Computed values

compound, symmetry, case, method, remark, result
OH-terminated m-ZrO2(-111) (4.5 bridging OH nm⁻²), -, "surface Zr atom (bonded to 6 O and H; 1.3 Å below the adsorbate-free surface's top heavy atom) beside intact adsorbed SiH2Cl2, coverage 0.75 per nm²", r²SCAN on r²SCAN+rVV10 geometries, "at best metastable, as a reacted form is lower; a bond of the surface opens", "Bader charge of Zr (ground state) 2.64 e; Bader charge of Zr (with the core hole, counting its charge) 2.65 e"
HfZrO4, #7, "gallium at the hafnium position neighboring gallium at the hafnium position (Ga_Hf–Ga_Hf), polar orthorhombic phase, Hf and Zr in alternate (001) planes, charge -2", r2SCAN meta-GGA, -, Bader charge of Zr (one atom 3.3 Å from the defect's centre) 2.67 e; Bader charge of O (one atom 3.5 Å from the defect's centre) -1.32 e; Bader charge of O (one atom 3.6 Å from the defect's centre) -1.27 e; Bader charge of O (one atom 3.7 Å from the defect's centre) -1.32 e; Bader charge of O (one atom 3.8 Å from the defect's centre) -1.31 e; Bader charge of Hf (one atom 4.3 Å from the defect's centre) 2.65 e